When diffusion of the interstitial H along the (112)[1-10] symmetric tilt grain boundary in C11b WSi2 is calculated with r2SCAN (remark: not checked against measurements), the segregation energy from the same defect in bulk WSi2 (negative if bound) is -1.10 eV.